Simulation summary

PBE gives Li2SrTaNbO7 in #63 a volume per atom of 12.2 Å³/atom. Stillinger-Weber (force field) gives ordered ZnSe0.25S0.75 in #215 (at 5 GPa) a volume per atom of 19.6 Å³/atom.